Calculated properties

r²SCAN+rVV10 predicts that C$_{18}$H$_{12}$O$_{14}$Yb$_2$ (P$\bar{1}$, #2) has a number of 5d electrons per ytterbium atom in filled states of 1.2, a mean energy of the filled ytterbium 5d states measured from the valence band edge of -4.34 eV, a number of 4f electrons per ytterbium atom in filled states of 13, a mean energy of the filled ytterbium 4f states measured from the valence band edge of -1.49 eV, a number of 1s electrons per hydrogen atom in filled states of 0.6 and a mean energy of the filled hydrogen 1s states measured from the valence band edge of -5.62 eV.

r2SCAN predicts that La$_2$Ir$_2$Ga$_3$ (C2/m, #12) has an elastic tensor component C$_{46}$ of 1.9 GPa.

r2SCAN predicts that Ni$_3$Co$_3$S$_8$ (R$\bar{3}$m, #166) has a net magnetization of 0.00 μB/atom.

r2SCAN predicts that Sc$_2$MgHf$_2$ (P$\bar{3}$m1, #164) has an interband ε$_2$ at 3 eV of 11 and an interband ε$_2$ at 5 eV of 5.8.

HSE06 gives Sn$_3$As$_2$Se$_6$ (P$\bar{3}$, #147) a calculated lowest direct bandgap of 0.70 eV, a calculated E$_g$^SOC of 0.21 eV and a calculated minimum direct band gap with spin-orbit coupling of 0.67 eV.

r2SCAN predicts that Sc$_8$As$_3$PS$_4$ (R$\bar{3}$m, #166) has a Drude plasma frequency of 4.56 eV, an RMS Fermi velocity of 6.38 ×10⁵ m/s, a resistivity–mean free path product (ρλ) of 15.8 ×10⁻¹⁶ Ω m², a lowest Drude plasma frequency of 4.51 eV, a largest principal plasma frequency of 4.65 eV and a ρλ along the most favorable axis of 15.4 ×10⁻¹⁶ Ω m².

r2SCAN gives Mn2FeSi (Pmmm) a calculated bandgap of 0.00 eV.

r2SCAN predicts that YHf$_3$Ru$_4$ (R$\bar{3}$m, #166) has an incompressibility of 182 GPa.

r2SCAN gives La$_2$Mg$_{12}$Ag$_7$ (P$\bar{6}$, #174) a modulus of rigidity of 13.6 GPa, a Young's modulus of 37.7 GPa, a Poisson's ratio ν of 0.38, a crystal density of 4.73 g cm⁻³, a bulk modulus −V(∂P/∂V) of 53.8 GPa and a universal anisotropy of 8.1.

r2SCAN gives imiterite Ag$_2$HgS$_2$ an average Bader volume of Ag of 19.4 Å³, an average Bader volume of Hg of 21.6 Å³ and an average Bader volume of S of 21.6 Å³.

r2SCAN predicts that NiRhZnAl (F$\bar{4}$3m, #216) has a number of 3p electrons per aluminum atom in filled states of 2.5 and an occupied Al 3p band centre relative to E$_F$ of -4.39 eV.

r2SCAN gives ZrTi$_2$Ni (Cmcm, #63) (remark: metallic, and in good metals electrons carry most of the heat) an electronic heat conductivity λ$_e$ at 300 K by the Wiedemann–Franz–Lorenz law of 16 W/mK, a K/μ of 2.75, a speed of sound (longitudinal) of 5.58 km/s, a transverse sound velocity of 2.76 km/s, a Debye velocity of 3.10 km/s, a Debye temp. of 359 K and a κ$_{min}$ of 0.94 W/mK.

r²SCAN+rVV10 gives C16H8BrClF3NO (P-1) an average Bader charge of F of -0.68 e.

r²SCAN+rVV10 gives Ti3P2S8 (P-3m1) a Ti magnetic moment of 0.55 μB.

r²SCAN+U+rVV10 predicts that MnNpCl5 (C2/c) has a Mn magnetic moment of 4.35 μB and a Np magnetic moment of -3.67 μB.

r²SCAN+rVV10 gives C$_{21}$H$_{18}$O$_7$ (P1, #1) a convex hull distance ΔE$_{hull}$ of 251 meV per atom, a cohesive energy of 5.13 eV/atom and a crystal density of 1.53 g cm⁻³.

r²SCAN+U predicts that Cs$_3$MoF$_7$ (P4/mbm, #127) has a net magnetization of 0.18 μB/atom.

r2SCAN predicts that AgAu$_5$Ga$_2$ (Immm, #71) has a formation energy from the elements of -0.07 eV/atom.

r²SCAN shifted to the HSE06 gap predicts that CsAlPH (P6$_3$mc, #186) has a real part of the refractive index at 589 nm with the electric field perpendicular to c of 2.47 and an index of refraction along c at a wavelength of 589 nm of 2.28.

HSE06 gives SrCa$_2$Po$_3$ (Immm, #71) a calculated lowest direct bandgap of 2.40 eV, a calculated E$_g$^SOC of 1.25 eV and a calculated minimum direct band gap with spin-orbit coupling of 1.57 eV.

r²SCAN+rVV10 gives KAg2CeCl8 (P-1, #2) a convex hull distance ΔE$_{hull}$ of 74 meV per atom, a cohesive energy of 3.39 eV/atom and a crystal density of 3.44 g cm⁻³.

r2SCAN gives tetragonal IrO$_{6}$Sr$_{2}$Zn (I4/m, No. 87) a modulus of rigidity of 40.8 GPa, a Young's modulus of 112 GPa, a Poisson's ratio ν of 0.38, a crystal density of 7.11 g cm⁻³, a bulk modulus −V(∂P/∂V) of 150 GPa and a universal anisotropy of 0.79.

r2SCAN predicts that Y$_5$Sc$_2$ (C2/c, #15) has a Drude plasma frequency of 2.36 eV, an RMS Fermi velocity of 2.71 ×10⁵ m/s, a resistivity–mean free path product (ρλ) of 25.6 ×10⁻¹⁶ Ω m², a lowest Drude plasma frequency of 2.09 eV, a largest principal plasma frequency of 2.72 eV and a ρλ along the most favorable axis of 20.2 ×10⁻¹⁶ Ω m².

r2SCAN predicts that U$_2$Co$_3$BeSi$_4$ (P$\bar{4}$m2, #115) has a Drude plasma frequency of 1.78 eV, an RMS Fermi velocity of 1.73 ×10⁵ m/s, a resistivity–mean free path product (ρλ) of 28.9 ×10⁻¹⁶ Ω m², a lowest Drude plasma frequency of 0.97 eV, a largest principal plasma frequency of 2.07 eV and a ρλ along the most favorable axis of 21.8 ×10⁻¹⁶ Ω m².